[PBEsol] Cd4SSeTe2 (space group Amm2): atomic volume = 30 A^3/atom